DFT results

compound  space group  system  method  remark  result
SnSSe  No. 156  P3m1 ordering, 10% unlike pairs  rev-vdW-DF2  -  mean atomic volume 24.6 Å³ per atom
CrFeHfSn2  P21/c  -  DFT (PBE)  -  ΔHf 0.04 eV/atom
YAlN2 (yttrium aluminum nitride)  No. 166  -  DFT (PBEsol)  -  average electron effective mass 0.30 mₑ
La2PbHfO6 (lanthanum lead hafnium oxide)  No. 148  under an applied pressure of 3 GPa  DFT (PBEsol)  -  mean atomic volume 15.4 Å³ per atom
MgZnO2  R3m  -1.2% uniaxial strain along [11-20]  DFT (PBE)  -  mean atomic volume 12.2 Å³ per atom
SnSi5C6  No. 156  -  GFN1-xTB (tight binding)  without LO-TO splitting  ω_max(Γ) 881 cm⁻¹
Cs2NaBiI6 (cesium sodium bismuth iodide)  No. 139  -  PBE+D3  -  mean atomic volume 47.5 Å³ per atom
W-Mn compound WMn  No. 65  -  DFT (LDA)  -  magnetic moment 0.57 μB/atom